With r2SCAN+rVV10, we obtain for a C atom (bonded to 3 H and Al; one of 2 alike) of intact adsorbed AlMe2(OiPr) on bare m-HfO2(001) surface (surface concentration Γ = 0.95 nm⁻²) (remark: the surface is metastable, as it has a lower form; at best metastable, as a reacted form is lower; a bond of the surface opens) a length of the shortest carbon–hydrogen bond of 1.09 Å, a distance from C to its farthest bonded H neighbor of 1.10 Å, a bond length d(C-Al) of 1.95 Å and a Δz above the uppermost heavy atom of the adsorbate-free surface of 2.9 Å.
With r2SCAN+rVV10, we obtain for a C atom (bonded to 2 H, C and Al; one of 3 alike) of intact adsorbed Al(iBu)3 on hydroxylated alpha-phase Al2O3 (0001) with 15.3 × 10¹⁴ bridging OH groups per cm² (surface concentration Γ = 0.73 nm⁻²) a length of the shortest carbon–hydrogen bond of 1.10 Å, a distance from C to its farthest bonded H neighbor of 1.11 Å, a length of the C–C bond of 1.54 Å, a bond length d(C-Al) of 2.02 Å and a Δz above the uppermost heavy atom of the adsorbate-free surface of 2.8 Å.